DFT results

Within r2SCAN meta-GGA, W₄Ru₃Al [No. 47] is found to have a volume of 15.0 Å³/atom.

Within HISS+SOC, Ti₃TaMg₂C₂ [No. 156] is found to have a volume of 15.2 Å³/atom.

Within DFT (PBEsol), Cu₃AsTe₄ [No. 121] is found to have a volume of 25.8 Å³/atom.

CS₂ [No. 136] was studied in r2SCAN+D3(BJ), where its volume equals 26.9 Å³/atom.

Within DFT (PBEsol), Hf₆Zn₄InPb [No. 139] is found to have a volume of 18.8 Å³/atom.

MgSn₃C [No. 221] was studied in MS-PBEl, where its volume equals 21.9 Å³/atom.

Within rev-vdW-DF2, CTe₂ [No. 205] is found to have a volume of 34.6 Å³/atom.

Sc₂GaAl₂N₅ [No. 119] was studied in DFT (PBEsol), where its volume equals 12.1 Å³/atom.